Q: What does PBE+D3(BJ) give for a 2D slab of WMoS₂Se₂ (Cm) (3L) (remark: doubtful)?
A: The ionization energy is 3.84 eV.

Q: What does rev-vdW-DF2 give for a (010)-oriented Pb₃Se₂Te surface (C2/c) (19.8 Å slab)?
A: The ionization energy is 4.85 eV.

Q: What does optB86b-vdW give for the (100) surface of SiGe (Pmma) (9.9 Å film, hydrogen-capped)?
A: The ionization energy is 4.68 eV.

Task: estimate the PBE result for the (001) surface of YNbO4 (P21) (10.6 Å film).
Answer: ionization energy 3.50 eV

Task: estimate the HSE06@PBE result for a (010)-oriented CsGeBr₂Cl surface (Cm) (16.0 Å slab).
Answer: ionization energy 6.04 eV

Task: estimate the PBE0@PBE result for a (101̄0)-oriented 4H-SiC surface (5.3 Å slab, dangling bonds saturated with H).
Answer: ionization energy 6.10 eV

Task: estimate the r2SCAN result for a (101̄0)-oriented MgZnO₂ surface (R3̄m) (3.5 Å slab).
Answer: ionization energy 5.60 eV

Q: What does revPBE give for a (100)-oriented KLaPdO₃ surface (C2/m) (19.6 Å slab)?
A: The ionization energy is 2.73 eV.

Task: estimate the revTPSS result for a (110)-oriented CsKSe surface (F4̄3m) (5.7 Å slab).
Answer: ionization energy 3.12 eV

Task: estimate the r2SCAN result for the (11-20) surface of InAlNSb (P3m1) (5.8 Å film).
Answer: ionization energy 4.78 eV

Q: What does PBEsol give for a (110)-oriented cubic InN surface (10.6 Å slab)?
A: The ionization energy is 5.25 eV.

Q: What does PBE+D3 give for a (112̄0)-oriented LiGaAsI surface (R3m) (6.2 Å slab)?
A: The ionization energy is 5.02 eV.

Task: estimate the HSE06@PBE result for a (112̄0)-oriented InGaAl₂N₄ surface (P3m1) (8.1 Å slab).
Answer: ionization energy 6.20 eV

Task: estimate the HSE06@PBE result for a (101̄0)-oriented wurtzite BN surface (4.4 Å slab).
Answer: ionization energy 6.54 eV

Q: What does r²SCAN+D3(BJ) give for a (010)-oriented Ga₂AlP₃ surface (Imm2) (11.7 Å slab)?
A: The ionization energy is 5.74 eV.

Q: What does LAK give for a (112̄0)-oriented MgCdTe₂ surface (R3m) (9.3 Å slab)?
A: The ionization energy is 5.82 eV.

Q: What does PBE give for the (11-20) surface of Ga2GeTe (R3m) (8.3 Å film)?
A: The ionization energy is 4.58 eV.

Task: estimate the HSE06 result for a sheet of Sn2PtSSe5 (Cm) (2 layers) (remark: doubtful).
Answer: ionization energy 6.46 eV

Q: What does PBEsol+D3(BJ) give for a (110)-oriented ZB InP surface (16.8 Å slab)?
A: The ionization energy is 5.19 eV.
Measurements on it find an ionisation energy of 5.69 eV ((110) face, photothreshold).

Task: estimate the vdW-DF-C09 result for the (11-20) surface of Ga2Al3P4As (R3m) (3.9 Å film).
Answer: ionization energy 5.63 eV

Q: What does revPBE give for a (110)-oriented Sc₄InN₅ surface (I4/mmm) (9.1 Å slab)?
A: The ionization energy is 3.52 eV.

Q: What does PBE+D3(BJ) give for a 2D slab of Sb₂STe₂ (R3m) (3L) (remark: doubtful)?
A: The ionization energy is 5.66 eV.

Task: estimate the HSE06@PBE result for a (112̄0)-oriented MgGeN₂ surface (P3m1) (9.7 Å slab).
Answer: ionization energy 5.77 eV

Q: What does PBE give for a (112̄0)-oriented Be₃ZnS₂Te₂ surface (R3m) (5.8 Å slab)?
A: The ionization energy is 5.63 eV.

Q: What does revTPSS give for a (112̄0)-oriented Al₅PAs₃Sb surface (R3m) (8.1 Å slab)?
A: The ionization energy is 5.23 eV.

Task: estimate the PBEsol result for a (112̄0)-oriented La₂SbBi surface (R3̄m) (4.6 Å slab).
Answer: ionization energy 3.94 eV

Q: What does HSE06@PBE give for a (112̄0)-oriented Li₂TaNbO₆ surface (R3̄) (10.4 Å slab) (remark: doubtful: the cells may differ in a second way, such as a distortion that only some of them made, so their differences needn't come from the stated change)?
A: The ionization energy is 8.02 eV.

Task: estimate the PBE+D3(BJ) result for a (101̄0)-oriented 2H-GaSb surface (3.7 Å slab).
Answer: ionization energy 4.79 eV
Experimentally, GaSb (F-43m) has an ionisation energy of 4.8 eV (photoemission threshold).

Task: estimate the PBE+D3 result for a (100)-oriented AgLiS surface (Cmcm) (9.0 Å slab).
Answer: ionization energy 5.14 eV

Task: estimate the PBE result for a (010)-oriented GeSi₂N₄ surface (P2₁/m) (4.5 Å slab).
Answer: ionization energy 5.92 eV

Task: estimate the PBE result for a (112̄0)-oriented hexagonal delafossite CuScO₂ surface (4.9 Å slab).
Answer: ionization energy 4.19 eV

Task: estimate the PBE+D3(BJ) result for a 2D slab of PtS₂ (P3̄m1) (4L).
Answer: ionization energy 5.31 eV